DFT results

Q: What does r2SCAN+rVV10 give for layered hexagonal (held flat) GaN with Zn on 8.33% of the cation sites and Zr on 8.33% of the cation sites (clamped to the wurtzite phase's (0001) plane at 0% biaxial strain, one quasi-random Ga40Zn4Zr4N48 cell)?
A: The average volume per cation is 22.58 Å³, the c/a is 1.557 and the average in-plane stress (positive = tensile, negative = compressive) is -17.2 GPa.